Simulation summary

| formula | space group | system | method | remark | result |
|---|---|---|---|---|---|
| Pd2AuBi | Fm-3m, #225 | - | r²SCAN+SOC | - | density of states within about 0.2 eV of the Fermi energy 0.352 states/eV per atom; mean Fermi velocity ⟨vF⟩ 8.086 10⁵ m/s |
| TiAgIn | P6_3/mmc, #194 | - | DFT (r2SCAN) | - | density of states within about 0.2 eV of the Fermi energy 0.900 states/eV per atom |
| InNiGe | F-43m, #216 | (110)-oriented surface, 10.4 Å thick | hybrid DFT (HSE06) | - | density of states within about 0.2 eV of the Fermi energy 0.335 states/eV per atom |
| FeAuSb4 | P2/m, #10 | - | WC | - | density of states within about 0.2 eV of the Fermi energy 0.516 states/eV per atom |
| SrRh2As2 | I4/mmm, #139 | (101)-oriented surface, 19.1 Å thick | hybrid DFT (HSE06) | - | density of states within about 0.2 eV of the Fermi energy 0.308 states/eV per atom |
| Ta7Ir6 | R-3m, #166 | (10-11)-oriented surface, 4.5 Å thick | DFT-PBEsol | - | density of states within about 0.2 eV of the Fermi energy 1.252 states/eV per atom |
| MgAuIn | F-43m, #216 | (110)-oriented surface, 4.5 Å thick | DFT (r2SCAN) | - | density of states within about 0.2 eV of the Fermi energy 0.628 states/eV per atom |
| Mg3RhCu2In3 | P-62m, #189 | (10-10)-oriented surface, 19.7 Å thick | BLYP | - | density of states within about 0.2 eV of the Fermi energy 0.369 states/eV per atom |
| Ge5Te6 | C2/m, #12 | (110)-oriented surface, 17.5 Å thick | r²SCAN+rVV10+SOC | doubtful: the cells may differ in a second way, such as a distortion that only some of them made, so their differences needn't come from the stated change | density of states within about 0.2 eV of the Fermi energy 0.346 states/eV per atom |
| BaPd2Sb2 | - | slab cut parallel to the (100) plane, thickness: approx. 7 Å | optB88-vdW | - | density of states within about 0.2 eV of the Fermi energy 0.708 states/eV per atom |
| Ti2CSb | P6_3/mmc, #194 | (10-10)-oriented surface, 8.3 Å thick | hybrid DFT (HSE06) | - | density of states within about 0.2 eV of the Fermi energy 0.653 states/eV per atom |
| Mg6Pt5Ag | - | (001) film, about 14 Å thick ({101} on the underlying tetragonal axes), with In for the outermost Mg | optB88-vdW | - | density of states within about 0.2 eV of the Fermi energy 0.303 states/eV per atom |
| Sc2PTe2 | R-3m, #166 | 2D sheet, 3-layer-thick film | HSE06+D3(BJ) | - | density of states within about 0.2 eV of the Fermi energy 0.377 states/eV per atom |
| MnRh5In4 | P4/mmm, #123 | (110)-oriented surface, 8.9 Å thick | hybrid DFT (HSE06) | - | density of states within about 0.2 eV of the Fermi energy 0.371 states/eV per atom; spin polarization near EF -17.01 %; largest atomic spin magnetic moment 4.347 μB |
| L12 Fe3Ga | - | (311)-oriented surface, 4.3 Å thick | DFT-PBEsol | - | density of states within about 0.2 eV of the Fermi energy 0.840 states/eV per atom; spin polarization near EF -44.77 %; largest atomic spin magnetic moment 2.570 μB |
| Pt3Sb2 | Ibam, #72 | (110)-oriented surface, 22.3 Å thick | DFT (LDA) | - | density of states within about 0.2 eV of the Fermi energy 0.362 states/eV per atom |
| TiV2 | I4/mmm, #139 | (110)-oriented surface, 10.7 Å thick | DFT-PBEsol | - | density of states within about 0.2 eV of the Fermi energy 1.683 states/eV per atom |
| ScNiCu | Cmcm | (100) surface, 3.9 Å film | DFT (LDA) | - | density of states within about 0.2 eV of the Fermi energy 0.691 states/eV per atom |
| FeCoZn | I4mm | (110) surface, 10.1 Å film | HISS | - | density of states within about 0.2 eV of the Fermi energy 0.221 states/eV per atom; spin polarization near EF 17.83 % |
| Ti2CO | I4_1/amd, #141 | (110)-oriented surface, 7.5 Å thick | vdW-DF2 | - | density of states within about 0.2 eV of the Fermi energy 0.575 states/eV per atom |
| Ti3Rh2Pd | P4/mmm, #123 | (110)-oriented surface, 8.2 Å thick | r²SCAN+SOC | - | density of states within about 0.2 eV of the Fermi energy 1.077 states/eV per atom |
| Ba4Mg3Ag | P4/mmm, #123 | (110)-oriented surface, 8.9 Å thick | hybrid DFT (HSE06) | - | density of states within about 0.2 eV of the Fermi energy 0.960 states/eV per atom |
| CaScSe2 | R-3m | (11-20) surface, 7.9 Å film | hybrid DFT (HSE06) | - | density of states within about 0.2 eV of the Fermi energy 0.445 states/eV per atom |
| Sr2In3Bi2 | C2/m, #12 | - | DFT-PBEsol | - | density of states within about 0.2 eV of the Fermi energy 0.486 states/eV per atom; shear modulus (VRH average) 6.39 GPa; VRH-averaged elastic modulus E 18.09 GPa; Poisson's ratio (Voigt–Reuss–Hill average) 0.416; vL (polycrystal) 2.494 km s⁻¹; isotropic aggregate VS 0.945 km s⁻¹ |
| Fe2Al | I4/mmm, #139 | (110)-oriented surface, 10.1 Å thick | HISS | - | density of states within about 0.2 eV of the Fermi energy 0.220 states/eV per atom; spin polarization near EF 3.83 %; largest atomic spin magnetic moment 3.218 μB |
| Ta5W | P4/mmm, #123 | - | r²SCAN+SOC | - | density of states within about 0.2 eV of the Fermi energy 1.094 states/eV per atom |
| PdNi3In6 | P3m1 | - | r²SCAN+rVV10 | - | density of states within about 0.2 eV of the Fermi energy 0.316 states/eV per atom |
| TiPt5 | Cmmm, #65 | (100)-oriented surface, 3.9 Å thick | TM | - | density of states within about 0.2 eV of the Fermi energy 0.677 states/eV per atom |
| Ru4Rh3 | P6_3/m, #176 | (0001)-oriented surface, 6.4 Å thick | HSE12 | - | density of states within about 0.2 eV of the Fermi energy 0.955 states/eV per atom |
| VMn2Ga | Fm-3m, #225 | (110)-oriented surface, 8.1 Å thick | DFT (r2SCAN) | doubtful | density of states within about 0.2 eV of the Fermi energy 0.477 states/eV per atom; spin polarization near EF 16.81 %; largest atomic spin magnetic moment 3.856 μB |
| GaSb | R-3m, #166 | (10-11)-oriented surface, 11.1 Å thick | DFT (LDA) | - | density of states within about 0.2 eV of the Fermi energy 0.442 states/eV per atom |
| Hf2Zr3C2N3 | I4/mmm, #139 | (110)-oriented surface, 4.6 Å thick | HSE12s | - | density of states within about 0.2 eV of the Fermi energy 0.354 states/eV per atom |